{"formula": "(110) facet of ZnF2", "case": "reaction Zn* + 2 F* + C2H6(g) → Zn vacancy + ZnF(C2H5)(g) + HF(g) at a top Zn atom (originally bonded to 5 F), in-plane supercell area: 1.65 nm2", "xc": "rev-vdW-DF2//r2SCAN+rVV10", "remark": "r2SCAN+rVV10 missed its lab check on which materials etch", "overall reaction energy per atom removed [eV]": 3.73}
{"formula": "bare TiN(100)", "case": "surface Ti atom (bonded to 5 N, and to C of the adsorbate; level with the adsorbate-free surface's top heavy atom) beside intact adsorbed hexafluoroacetylacetone (enol), coverage 0.86 per nm²", "xc": "r2SCAN+rVV10", "remark": "at best metastable, as a reacted form is lower", "shortest bond length Ti-N [Å]": 2.12, "longest bond length Ti-N [Å]": 2.13, "bond length Ti-C (to the adsorbate) [Å]": 2.33}
{"formula": "amorphous InGaZnO4 of low density (5.24 g/cm³)", "case": "O atom (bonded to 1 In and 3 Zn; 2.88 Å from the defect) at interstitial H (charge -1; as H on metal; nearest metals Zn at 1.6 Å, Zn at 1.7 Å, In at 3.3 Å, Zn at 3.4 Å and Zn at 3.4 Å)", "xc": "HSE06 on r2SCAN geometries", "remark": "such values missed their lab check; a learned potential made the glass; usually not the lowest form at this charge", "quadrupole coupling C_Q of ¹⁷O [MHz]": 3.24}
{"formula": "w-AlN", "case": "As substituting for Al, charge +1, spin 1/2, about Cs symmetry, nucleus: As with 4 N at 1.92 to 2.04 Å, part of the defect, 2.04 Å from the atom with the most spin", "xc": "PBEsol on HSE06 geometries", "remark": "this charge is never the stable one; the isotropic part lacks core polarization; in a test radical the isotropic part was over 25% off the all-electron value", "isotropic ⁷⁵As hyperfine coupling a [MHz]": 5049, "axial ⁷⁵As hyperfine coupling b (A∥ = a + 2b) [MHz]": 11.0}
{"formula": "isolated neutral Li–Ca diatomic system", "case": "unrestricted formalism, lowest electronic state obtained", "xc": "scalar-relativistic r2SCAN", "expectation value of S² (0.7 Å apart)": 3.75, "expectation value of S² (0.8 Å apart)": 0.76, "expectation value of S² (0.9 Å apart)": 0.76, "expectation value of S² (1 Å apart)": 0.77, "expectation value of S² (1.1 Å apart)": 3.75, "expectation value of S² (1.2 Å apart)": 3.75}
{"formula": "free-standing (110) slab of cubic (Fm-3m) ZrO2 with 8 cation layers", "case": "each surface carrying 3 added H2O per 36 Å²", "xc": "r2SCAN+rVV10", "remark": "not checked against measurements; the film left that phase as it relaxed, and what it became depends on the search", "mean bond length of O bound to 3 cations (at the surface) [Å]": 2.07, "mean Bader charge of O bound to 3 cations (at the surface) [e]": -1.32, "mean bond length of OH bound to 1 cation (at the surface) [Å]": 2.02, "mean Bader charge of OH bound to 1 cation (at the surface) [e]": -0.67, "mean bond length of OH bound to 2 cations (at the surface) [Å]": 2.20, "mean Bader charge of OH bound to 2 cations (at the surface) [e]": -0.70}
{"formula": "the gas-phase dissociative electron attachment e⁻ + SnMeCl → SnMe⁻ + Cl", "xc": "B2GP-PLYP-D3(BJ)//ωB97X-D3(BJ)", "remark": "not checked against measurements", "thermochemical threshold energy at 0 K [eV]": 3.13}
{"formula": "H in place of one W atom in the top plane of the W(110) surface", "case": "H sits at the side of the vacancy, whose formation is included", "xc": "r2SCAN+rVV10 on rescaled rev-vdW-DF2 geometries", "remark": "the same calculation in rev-vdW-DF2 missed its lab check on pure metals; metastable, as the impurity lies lower away from the site", "substitution energy (H taken from gaseous ½ H2, W returned to solid W) [eV]": 1.17, "segregation energy (from the like site 4.4 Å deep, negative if this site is favored) [eV]": -2.11}
{"formula": "CH3CH2CH2* dissociation to CH3CHCH2* + H* on Ni-terminated δ-Ni2Si(100) (cell axes ordered b < a < c)", "xc": "rev-vdW-DF2", "remark": "this method missed its lab check", "activation barrier from the adsorbed reactant [eV]": 0.15}
{"formula": "non-crystalline SiO2 with 4.1 surface OH groups per square nanometer", "case": "Mo(CO)6 adsorbed on a full inhibitor layer of butyl(dimethylamino)dimethylsilane (bound by SiMe2(nBu)(NMe2) + H* → SiC6H15* + C2H7N; 2.1 per nm²), less one molecule per cell,, 1.45 nm² periodic slab model", "xc": "transition-state theory on optB88-vdW//r2SCAN+rVV10", "remark": "not checked against measurements; one patch of a glass that a learned potential made; the slab has a lower form; with estimated vibrations", "Arrhenius activation energy of molecular desorption (250 °C) [eV]": 0.65, "log10 of the rate constant of molecular desorption in s⁻¹ (150 °C)": 8.7, "log10 of the rate constant of molecular desorption in s⁻¹ (250 °C)": 10.2, "log10 of the rate constant of molecular desorption in s⁻¹ (350 °C)": 11.2}
{"formula": "breaking of the Si-Ge bond in a cluster model of SiGe, Si(OH)3-GeH3, on reaction with HF in the aqueous phase", "case": "associative pathway, 3 additional explicit waters, etchant concentration 1 mol/L", "xc": "PBE0-D3(BJ)/SMD//B3LYP-D4", "remark": "this method missed its lab check; the change with temperature is unreliable; ωB97M-V's barriers for Ge and SiGe are far above those from measured etch rates", "log10 of the Eyring rate per bond in s⁻¹ (80 °C, 1 mol/L of etchant)": 3.2}
{"formula": "monoclinic (P21/c) ZrO2 with Y on 6.25% of the cation sites and compensating vacancies on 1.56% of the O sites", "case": "clamped to the polar phase's (001) plane at +1% biaxial strain, in its own lowest orientation, one quasi-random Zr30Y2O63 cell", "xc": "HSE06 on r2SCAN+rVV10 geometries", "remark": "not checked against measurements", "calculated band gap (counting any defect levels) [eV]": 5.17}
{"formula": "amorphous In-Ga-Zn oxide (In:Ga:Zn = 1:2:1)", "case": "In atom (bonded to 5 O; 2.73 Å from the defect) at interstitial H (charge +1; as a hydroxyl; nearest metals Zn at 2.3 Å, Ga at 2.5 Å, In at 2.7 Å, Zn at 2.8 Å and Ga at 3.0 Å)", "xc": "r2SCAN", "remark": "such values missed their lab check, which had only other elements; a learned potential made the glass; includes a lasting rearrangement of the glass", "quadrupole coupling C_Q of ¹¹⁵In [MHz]": 180, "field-gradient asymmetry η": 0.68}
{"formula": "aqueous cleavage of the Si-O bond of Si(OSi(OH)3)(OH)2-OSi(OH)3 (a cluster model of SiO2) by H3PO4", "case": "explicit solvation by 3 further H2O, 1 mol dm⁻³ etchant, associative mechanism as an alternative to the lowest route found", "xc": "LC-ωPBE-D3(BJ)/SMD//B3LYP-D4", "remark": "this method missed its lab check", "Gibbs energy barrier at 25 °C (largest rise from the reactants or any minimum reached first) [kJ/mol]": 60.7}
{"formula": "bare Si(100), with buckled dimers (p(2×2))", "case": "surface Si atom (bonded to 3 Si, and to Cl of the adsorbate; 0.4 Å below the adsorbate-free surface's top heavy atom; one of 2 alike) beside intact adsorbed GaCl3, coverage 0.85 per nm²", "xc": "r2SCAN on r2SCAN+rVV10 geometries", "remark": "partly dissociated, with a bond stretched by over 18%; at best metastable, as a reacted form is lower", "Bader charge of Si (ground state) [e]": 0.24, "Bader charge of Si (with the core hole, counting its charge) [e]": -0.66, "range of the initial-state Si 2p3/2 shifts over the like atoms (highest less lowest) [eV]": 0.13}
{"formula": "a-InGaZnO (In:Ga:Zn = 1:3:6)", "case": "Zn atom (bonded to 5 O at 1.98 to 2.47 Å), pristine, quenched model 4", "xc": "HSE06 on r2SCAN geometries", "remark": "such values missed their lab check; a learned potential made the glass", "quadrupole coupling C_Q of ⁶⁷Zn [MHz]": -14.0}
{"formula": "hydroxylated monoclinic HfO2(-111), with 2.3 terminal OH and 2.3 bridging OH per nm²", "case": "adsorbed product of the step O-H* + O-Hf(C5H5)(NMe2)2* → (O)2Hf(C5H5)(NMe2)* + HNMe2 (earlier: HfCp(NMe2)3 binds at O-H and loses NMe2 as HNMe2), coverage 0.76 per nm²", "xc": "r2SCAN on r2SCAN+rVV10 geometries", "remark": "the product may have lower forms", "shift of the vacuum level by the adsorbate (relative to the adsorbate-free surface) [eV]": -0.34}
{"formula": "reaction MoCp(CO)2* → Mo(CO)2* + (Cp)* on Mo(110) precovered with 11.4 O per nm²", "case": "periodic surface cell of 1.75 square nanometres", "xc": "RPBE//rev-vdW-DF2", "remark": "the layer has a lower arrangement that the search missed; the barrier may be far too high, as the path may not begin at the reactant's lowest pose; the clean surface's cell may differ in width", "energy of the transition state less that on the clean surface, both relative to the gas [eV]": 3.78}
{"formula": "sublimation 1/2 Ga2(NEt2)2H4(s) → GaC4H12N(g)", "case": "molecular crystal, space group P21/c, Z = 2 in the primitive cell, hypothetical structure based on the Al analogue", "xc": "PBE0-D4//rev-vdW-DF2", "remark": "the same calculation in rev-vdW-DF2 missed its lab check on differences between like compounds", "static sublimation energy (no vibrations) [kJ/mol]": 144.5, "sublimation enthalpy at 298 K (estimated as the static energy minus 2RT) [kJ/mol]": 139.6}
{"formula": "3L WSe2 (AbA/BcB/AbA)", "case": "sites labeled bottom to top, uppercase for anions and lowercase for cations", "xc": "rev-vdW-DF2 with spin-orbit coupling", "remark": "not checked against measurements", "mean electrostatic potential at layer 2's atoms minus layer 1's (from the bottom) [mV]": -40.3, "mean electrostatic potential at layer 3's atoms minus layer 2's (from the bottom) [mV]": 40.3}
{"formula": "F occupying the oxygen site in amorphous 5:1:3 In-Ga-Zn oxide", "case": "at an O site originally bonded to In at 2.07 Å, Zn at 2.15 Å, In at 2.23 Å, In at 2.34 Å, Fermi level at the conduction band minimum, against ½F2 and ½O2", "xc": "HSE06 (relaxed in HSE06)", "remark": "a learned potential made the glass; not checked against measurements; one site in one model; may include the glass's own relaxation", "formation energy (charge +1) [eV]": -1.74}
{"formula": "cubic GaSb (gallium antimonide)", "sg": "F-43m", "case": "slip by 1/2[1-10] on the (111) plane, cut between bilayers, i.e. shuffle set", "xc": "LDA on r2SCAN geometries", "remark": "not checked against measurements", "unstable stacking fault energy (relaxed only along the normal) [mJ/m²]": 910}
{"formula": "wurtzite Al0.83Sc0.17N with La on 12.5% of the cation sites", "case": "stress-free, one quasi-random Al34Sc8La6N48 cell, uniform polarization reversal through the layered hexagonal structure", "xc": "r2SCAN+rVV10", "volume per cation site (at the transition state) [Å³]": 23.28, "c/a ratio (at the transition state)": 1.244, "calculated band gap (at the transition state) [eV]": 1.94}
{"formula": "the reaction CH2CN* → CH2* + CN* on Co/Si-terminated CoSi(100)", "xc": "r2SCAN+rVV10//rev-vdW-DF2", "remark": "the same calculation in rev-vdW-DF2 missed its lab check; the slab's lower magnetic state isn't used", "activation barrier from the adsorbed reactant [eV]": 0.83}